a mean-field microkinetic model on rev-vdW-DF2 (worse than guessing on published processes) gives thermal ALD of Ir on Ir(100) from Ir(CH2CHCHCH2)Cp, then O3 (doses: 10 Pa for 2 s then 100 Pa for 10 s, with 5 s purges) (remark: this model missed its lab check; depends on steps whose barriers are unknown; the model has no sink for the precursor's carbon, so any that stays limits growth; self-limited growth, with solid IrO2 favoured) a net per-cycle Ir growth at 100 °C of 1.5 atoms/nm².